Q: What does r²SCAN give for wurtz-stannite Li2CdSiS4?
A: The first-neighbor distance r(Si–S) is 2.13 Å, the first-neighbor distance r(Li–S) is 2.39 Å and the first-neighbor distance r(Cd–S) is 2.53 Å.

Task: estimate the r²SCAN result for SrBiF5 (space group #15).
Answer: first-neighbor distance r(Bi–F) 2.34 Å and first-neighbor distance r(Sr–F) 2.54 Å

Task: estimate the r²SCAN result for Ba3CaNb2O9 (space group #164).
Answer: first-neighbor distance r(Nb–O) 1.91 Å, first-neighbor distance r(Ca–O) 2.27 Å and first-neighbor distance r(Ba–O) 2.92 Å

Q: What does r2SCAN+U give for FeS2O6 (space group #2)?
A: The first-neighbor distance r(S–O) is 1.46 Å and the first-neighbor distance r(Fe–O) is 2.06 Å.

Task: estimate the r2SCAN+rVV10 result for HgVO3 (space group #2).
Answer: first-neighbor distance r(V–O) 1.60 Å and first-neighbor distance r(Hg–O) 2.12 Å

Task: estimate the r²SCAN result for Sr6Ta2O11 (space group P1).
Answer: first-neighbor distance r(Ta–O) 1.88 Å and first-neighbor distance r(Sr–O) 2.39 Å

Q: What does r²SCAN give for LaB2C2 (space group P4/mbm)?
A: The first-neighbor distance r(B–C) is 1.53 Å and the first-neighbor distance r(La–C) is 2.84 Å.

Task: estimate the r2SCAN+U result for double perovskite La2CoIrO6.
Answer: first-neighbor distance r(Ir–O) 1.99 Å, first-neighbor distance r(Co–O) 2.05 Å and first-neighbor distance r(La–O) 2.41 Å

Q: What does r²SCAN give for MgSiP2 (space group #33)?
A: The first-neighbor distance r(Si–P) is 2.24 Å and the first-neighbor distance r(Mg–P) is 2.53 Å.

Q: What does r2SCAN+U give for rhombohedral perovskite LaCoO3?
A: The first-neighbor distance r(Co–O) is 1.93 Å and the first-neighbor distance r(La–O) is 2.44 Å.

Q: What does r2SCAN+rVV10 give for CsInAl2I8 (space group #148)?
A: The first-neighbor distance r(Al–I) is 2.54 Å, the first-neighbor distance r(In–I) is 3.44 Å and the first-neighbor distance r(Cs–I) is 4.06 Å.

Task: estimate the r²SCAN result for MgInAlS4 (space group I-4).
Answer: first-neighbor distance r(Al–S) 2.25 Å, first-neighbor distance r(Mg–S) 2.46 Å and first-neighbor distance r(In–S) 2.48 Å

Task: estimate the r²SCAN result for YSi3N5 (space group #19).
Answer: first-neighbor distance r(Si–N) 1.67 Å and first-neighbor distance r(Y–N) 2.30 Å

Task: estimate the r²SCAN result for U2IrC2 (space group #139).
Answer: first-neighbor distance r(Ir–C) 2.12 Å and first-neighbor distance r(U–C) 2.31 Å

Task: estimate the r²SCAN result for ordered HgGe0.5Si0.5P2 (space group #82).
Answer: first-neighbor distance r(Si–P) 2.26 Å, first-neighbor distance r(Ge–P) 2.34 Å and first-neighbor distance r(Hg–P) 2.55 Å

Q: What does r2SCAN+rVV10 give for V3WSe8 (space group Cm)?
A: The first-neighbor distance r(V–Se) is 2.48 Å and the first-neighbor distance r(W–Se) is 2.51 Å.